Calculated properties

chalcopyrite cadmium silicon phosphide, p-type transport / HSE06+SOC / Seebeck coefficient S at T = 600 K and doping concentration 1e+18 cm⁻³ 635 μV K⁻¹ / Seebeck coefficient S at T = 600 K and doping concentration 1e+19 cm⁻³ 442 μV K⁻¹ / Seebeck coefficient S at T = 600 K and doping concentration 1e+20 cm⁻³ 273 μV K⁻¹ / Seebeck coefficient S at T = 600 K and doping concentration 1e+21 cm⁻³ 135 μV K⁻¹
orthorhombic ScGeSe3 in Cmc2_1, #36, p-type transport / r²SCAN+SOC (remark: The undoped crystal's own electrons and holes change the coefficient by 10 μV/K or more up to 10²¹ per cm³ at 300 K, up to 10²¹ at 600 K and up to 10²¹ at 900 K, and the second set's often at heavier doping and lower temperature too. Those values, of which some even have their sign reversed, hang on the overlap, and on giving electrons and holes the same relaxation time. r2SCAN can close a real gap. HSE06 gives these bands no gap) / Seebeck coefficient S at T = 600 K and doping concentration 1e+18 cm⁻³ 0 μV K⁻¹ / Seebeck coefficient S at T = 600 K and doping concentration 1e+19 cm⁻³ 0 μV K⁻¹ / Seebeck coefficient S at T = 600 K and doping concentration 1e+20 cm⁻³ 0 μV K⁻¹ / Seebeck coefficient S at T = 600 K and doping concentration 1e+21 cm⁻³ -2 μV K⁻¹
rhombohedral Sb2TeS2 in R3m, #160, mobile electrons / r²SCAN+SOC (remark: The undoped crystal's own electrons and holes change the coefficient by 10 μV/K or more up to 10¹⁸ per cm³ at 600 K and up to 10¹⁹ at 900 K, and the second set's often at heavier doping and lower temperature too. Those values, of which some even have their sign reversed, hang on the gap, and on giving electrons and holes the same relaxation time. r2SCAN usually makes a gap too narrow. HSE06 gives these bands a gap of 0.70 eV) / Seebeck coefficient S at T = 600 K and doping concentration 1e+18 cm⁻³ -306 μV K⁻¹ / Seebeck coefficient S at T = 600 K and doping concentration 1e+19 cm⁻³ -305 μV K⁻¹ / Seebeck coefficient S at T = 600 K and doping concentration 1e+20 cm⁻³ -133 μV K⁻¹ / Seebeck coefficient S at T = 600 K and doping concentration 1e+21 cm⁻³ -78 μV K⁻¹
tetragonal gallium(III) selenide in I4_1md, #109, p-type transport / HSE06+SOC / Seebeck coefficient S at T = 600 K and doping concentration 1e+18 cm⁻³ 584 μV K⁻¹ / Seebeck coefficient S at T = 600 K and doping concentration 1e+19 cm⁻³ 389 μV K⁻¹ / Seebeck coefficient S at T = 600 K and doping concentration 1e+20 cm⁻³ 217 μV K⁻¹ / Seebeck coefficient S at T = 600 K and doping concentration 1e+21 cm⁻³ 95 μV K⁻¹
monoclinic AlSO5H in C2/c, #15, mobile electrons / r²SCAN+SOC / Seebeck coefficient S at T = 600 K and doping concentration 1e+18 cm⁻³ -492 μV K⁻¹ / Seebeck coefficient S at T = 600 K and doping concentration 1e+19 cm⁻³ -297 μV K⁻¹ / Seebeck coefficient S at T = 600 K and doping concentration 1e+20 cm⁻³ -123 μV K⁻¹
Sn2SiS4 in P21/c, electrons / r²SCAN+SOC / Seebeck coefficient S at T = 600 K and doping concentration 1e+18 cm⁻³ -672 μV K⁻¹ / Seebeck coefficient S at T = 600 K and doping concentration 1e+19 cm⁻³ -474 μV K⁻¹ / Seebeck coefficient S at T = 600 K and doping concentration 1e+20 cm⁻³ -278 μV K⁻¹ / Seebeck coefficient S at T = 600 K and doping concentration 1e+21 cm⁻³ -95 μV K⁻¹
monoclinic ScCuSrSe3 in P2_1/m, #11, p-type transport / r²SCAN+SOC (remark: The undoped crystal's own electrons and holes change the coefficient by 10 μV/K or more up to 10¹⁸ per cm³ at 600 K and up to 10¹⁹ at 900 K, and the second set's often at heavier doping and lower temperature too. Those values, of which some even have their sign reversed, hang on the gap, and on giving electrons and holes the same relaxation time. r2SCAN usually makes a gap too narrow. HSE06 gives these bands a gap of 1.27 eV) / Seebeck coefficient S at T = 600 K and doping concentration 1e+18 cm⁻³ 463 μV K⁻¹ / Seebeck coefficient S at T = 600 K and doping concentration 1e+19 cm⁻³ 441 μV K⁻¹ / Seebeck coefficient S at T = 600 K and doping concentration 1e+20 cm⁻³ 247 μV K⁻¹ / Seebeck coefficient S at T = 600 K and doping concentration 1e+21 cm⁻³ 56 μV K⁻¹
tetragonal AlGaAg2O4 in I-4, #82, p-type transport / HSE06+SOC / Seebeck coefficient S at T = 600 K and doping concentration 1e+18 cm⁻³ 830 μV K⁻¹ / Seebeck coefficient S at T = 600 K and doping concentration 1e+19 cm⁻³ 632 μV K⁻¹ / Seebeck coefficient S at T = 600 K and doping concentration 1e+20 cm⁻³ 434 μV K⁻¹ / Seebeck coefficient S at T = 600 K and doping concentration 1e+21 cm⁻³ 236 μV K⁻¹
chalcopyrite silver gallium sulfide, p-type transport / r²SCAN+SOC / Seebeck coefficient S at T = 600 K and doping concentration 1e+18 cm⁻³ 716 μV K⁻¹ / Seebeck coefficient S at T = 600 K and doping concentration 1e+19 cm⁻³ 519 μV K⁻¹ / Seebeck coefficient S at T = 600 K and doping concentration 1e+20 cm⁻³ 327 μV K⁻¹ / Seebeck coefficient S at T = 600 K and doping concentration 1e+21 cm⁻³ 158 μV K⁻¹
Ca5Sb3F in I4/mcm, holes / r²SCAN+SOC (remark: The undoped crystal's own electrons and holes change the coefficient by 10 μV/K or more up to 10¹⁹ per cm³ at 900 K, and the second set's often at heavier doping and lower temperature too. Those values hang on the gap, and on giving electrons and holes the same relaxation time. r2SCAN usually makes a gap too narrow. HSE06 gives these bands a gap of 0.81 eV) / Seebeck coefficient S at T = 600 K and doping concentration 1e+18 cm⁻³ 452 μV K⁻¹ / Seebeck coefficient S at T = 600 K and doping concentration 1e+19 cm⁻³ 268 μV K⁻¹ / Seebeck coefficient S at T = 600 K and doping concentration 1e+20 cm⁻³ 120 μV K⁻¹ / Seebeck coefficient S at T = 600 K and doping concentration 1e+21 cm⁻³ 49 μV K⁻¹
BaSrTa2O7 in Immm, electrons / HSE06+SOC / Seebeck coefficient S at T = 600 K and doping concentration 1e+18 cm⁻³ -559 μV K⁻¹ / Seebeck coefficient S at T = 600 K and doping concentration 1e+19 cm⁻³ -361 μV K⁻¹ / Seebeck coefficient S at T = 600 K and doping concentration 1e+20 cm⁻³ -174 μV K⁻¹ / Seebeck coefficient S at T = 600 K and doping concentration 1e+21 cm⁻³ -40 μV K⁻¹
tetragonal Ti4CaO9 in P4/n, #85, mobile electrons / HSE06+SOC / Seebeck coefficient S at T = 600 K and doping concentration 1e+18 cm⁻³ -679 μV K⁻¹ / Seebeck coefficient S at T = 600 K and doping concentration 1e+19 cm⁻³ -480 μV K⁻¹ / Seebeck coefficient S at T = 600 K and doping concentration 1e+20 cm⁻³ -283 μV K⁻¹ / Seebeck coefficient S at T = 600 K and doping concentration 1e+21 cm⁻³ -96 μV K⁻¹